Simulation summary

Within r²SCAN, a (110)-oriented intermetallic MnPt$_{5}$ surface (space group C2/m, No. 12) (outermost layer Pt, subsurface Pt, Pt, Pt and Pt) is found to have a work function of 5.31 eV.

a (010)-oriented AsS$_{2}$ surface (space group P$\bar{1}$, No. 2) (outermost layer S, subsurface S and As) was studied in r²SCAN+rVV10, where its azimuthally averaged tensile surface stress equals 0.0 N/m.

a (10$\bar{1}$0)-oriented molybdenum dinitride surface (space group P6$_{3}$/mmc, No. 194) (outermost layer Mo, subsurface 4 N) was studied in r²SCAN, where its work function equals 4.04 eV.

The point defect Te$_{Sb}$ in strontium magnesium antimonide SrMg$_{2}$Sb$_{2}$ (space group P$\bar{3}$m1, No. 164) was studied in HSE06, where its (0/+1) CTL above the VBM equals 1.48 eV and its (0/+1) CTL below the CBM equals 0.02 eV.

Within r²SCAN+U, a (010)-oriented Co$_{3}$Fe(PO$_{4}$)$_{4}$ surface (space group Pm, No. 6) (outermost layer 2 O, subsurface CoFeP$_{2}$O$_{4}$ and, on the other side, outermost layer 2 O, subsurface Co$_{2}$P$_{2}$O$_{4}$) is found to have a surface energy averaged over both terminations of 0.37 J/m2, an occupied surface-state energy referenced to the valence band top of 0.31 eV and a mean tensile surface stress τ (in-plane average) of -0.5 N/m.

Within r²SCAN with HSE06 band edges, the point defect Mg$_{In}$ in barium indate (space group Ima2, No. 46) (4b position, fractional coordinates 0.25, 0.56, 0.03) (remark: further charges may be stable) is found to have a N$_{unpaired}$ (q = 0) of 1 and a N$_{unpaired}$ (q = -1) of 0.00.

a (10$\bar{1}$)-oriented niobium diarsenide surface (space group C2/m, No. 12) (outermost layer As, subsurface As and Nb) was studied in r²SCAN, where its work function equals 5.09 eV.

The point defect Li$_{Cd}$ in AgCuCdSiSe$_{4}$ (space group I$\bar{4}$, No. 82) was studied in r²SCAN with HSE06 band edges, where its (-1/0) CTL above the VBM equals 0.07 eV and its (-1/0) CTL below the CBM equals 1.30 eV.